Simulation summary

ScCaSe2(100) (space group #129), d_slab = 6.0 Å by r2SCAN meta-GGA => work function 2.87 eV
Ga3InN2As2 (space group #160), point defect C_N (next to 3 Ga and 1 In), 1/8 substitution by r2SCAN+rVV10 (remark: doubtful) => substitution energy E_sub 0.92 eV
Ra2CaSeO6 (space group Fm-3m), neutral Ra vacancy, 40-atom cell by r2SCAN meta-GGA => average outward displacement of the defect's nearest neighbors 0.067 Å, maximum atomic displacement in the host lattice 0.153 Å
Ga2CdMg5 (space group #38) by DFT (PBEsol) => average DOS within approximately ±0.4 eV of the Fermi level 0.336 states/eV per atom
Pd5PtZr2 (space group #55) by DFT (PBEsol) => average DOS within approximately ±0.4 eV of the Fermi level 0.612 states/eV per atom
In3Ga5As8 (space group P1), neutral In vacancy (site 3 of 3), 32-atom cell by r2SCAN meta-GGA => average outward displacement of the defect's nearest neighbors -0.315 Å, maximum atomic displacement in the host lattice 0.459 Å
PtMo5Nb6 (space group #12), point defect Nb_Mo[0] (site 3 of 3), 24-atom cell, μi = μi(pure element) by r2SCAN+SOC (remark: doubtful: it includes the strain energy of another functional's geometry) => formation energy E_f 0.14 eV
Al2Co2Ge (space group #164), point defect Co_i[0], periodic cell with 30 atoms by r2SCAN meta-GGA => average DOS within approximately ±0.4 eV of the Fermi level 0.487 states/eV per atom
Al2Co3Ta (space group #123) by DFT-LDA => theoretical Eg 0.00 eV
dibarium silicide (Ba2Si) (space group #62), (001) facet, d_slab = 10.0 Å by r2SCAN+D3(BJ) => electron affinity χ 1.75 eV
Zn2Cd3Se2Te3 (space group #44) by PET-OMat-S (machine-learned potential) => lowest zone-center optical phonon frequency (negative if imaginary) 30.40 cm^-1
Ru2BiLaO6 (space group #44), point defect V_O[0] (site 3 of 3), periodic cell with 30 atoms by PBEsol+DMFT => largest long-lived d-shell local moment in the paramagnetic state 0.916 Bohr magnetons, maximum short-time (τ = 0) d-shell moment 1.624 Bohr magnetons
InWO4(010) (space group #65), d_slab = 7.0 Å by HSEsol => work function 4.61 eV
AuPd2Zr2 (space group #63) by r2SCAN meta-GGA => theoretical Eg 0.00 eV
Fe3Mn(100) (space group #139), d_slab = 6.9 Å by HSE06 hybrid DFT => theoretical Eg 0.00 eV
TlK2Cl3 (space group #71), point defect V_Cl[0] (site 2 of 2), periodic cell with 30 atoms by TPSSh => theoretical largest gap near EF 2.927 eV, theoretical HOMO-LUMO gap 1.082 eV, total spin moment ms of the cell 1 Bohr magnetons, maximum local spin moment 0.103 Bohr magnetons
Ti5Sn3 (space group P63/mcm), Y substituting for Ti (15-fold site), 1 in 20 by SG4 => average DOS within approximately ±0.4 eV of the Fermi level 0.929 states/eV per atom
Al2Cu3Ni (space group #156) by DFT (PBEsol) => average DOS within approximately ±0.4 eV of the Fermi level 0.528 states/eV per atom
Ag4MgCa (space group #216), point defect Li_Mg, 1/4 substitution by HSE06 hybrid DFT => average DOS within approximately ±0.4 eV of the Fermi level 0.359 states/eV per atom
Ni3Ta, (0001)-cut slab, ~13 Å thick, outermost Ni replaced by Fe by PBEsol+DMFT => largest long-lived d-shell local moment in the paramagnetic state 1.128 Bohr magnetons, maximum short-time (τ = 0) d-shell moment 2.054 Bohr magnetons, effective mass enhancement 2.199
AlWO4(110) (space group #12), d_slab = 14.5 Å by MS0 => E_vac − E_VBM 5.47 eV
CdPb4STe4(11-20) (space group #166), d_slab = 6.6 Å by HSE06 hybrid DFT => E_vac − E_VBM 4.86 eV
CdPbSeTe (space group #1), point defect Te_i[0], periodic cell with 36 atoms by HSE06 hybrid DFT => theoretical largest gap near EF 0.854 eV, theoretical HOMO-LUMO gap 0.854 eV
Ni4PtIr3Si8 (space group #6), point defect V_Ir[0] (next to 4 Ir and 6 Si), periodic cell with 32 atoms by HSE06 hybrid DFT => average DOS within approximately ±0.4 eV of the Fermi level 0.203 states/eV per atom
GaRuZrSc (space group #99), point defect V_Ru[0], periodic cell with 32 atoms by DFT (PBEsol) => average DOS within approximately ±0.4 eV of the Fermi level 0.445 states/eV per atom
ZrSc4Mg(101) (space group #123), d_slab = 12.4 Å by HSE06 hybrid DFT => average DOS within approximately ±0.2 eV of the Fermi level 0.948 states/eV per atom
ScNi2P2 (space group I4/mmm), neutral Ni vacancy, 25-atom cell, from the pure elements by SevenNet-l3i5 (machine-learned potential) => formation energy E_f 0.77 eV
NiCdRb2F6 (space group #225) by B1WC (remark: not the ground state) => maximum local spin moment 1.750 Bohr magnetons
MoW3(100) (space group #139), d_slab = 8.9 Å by PET-OMat-S (machine-learned potential) => surface energy γ 3.09 J m⁻²
α-ferric oxide(11-20), d_slab = 4.7 Å by r2SCAN meta-GGA => surface energy γ 1.39 J m⁻² [measured: Fe2O3 (R-3c): mean surface energy = 1.357 J/m²]
Mg2MnRh3 (space group P4/mmm), neutral Mn vacancy, 24-atom cell, from the pure elements by PET-OMat-S (machine-learned potential) => formation energy E_f 2.23 eV
AlIn2Sb3(100) (space group #59), d_slab = 7.5 Å by SOGGA => average DOS within approximately ±0.2 eV of the Fermi level 0.470 states/eV per atom